First-principles data

compound, symmetry, system, method, remark, γ_surf [J m⁻²]
tetragonal SnGeSb₂(110), I-42d, 11.5 Å film, DFT (PBEsol), -, 0.38
trigonal Pb₂CdS₂Se(10-10), P-3m1, 7.1 Å film, PW91, doubtful: it includes the strain energy of another functional's geometry, 0.33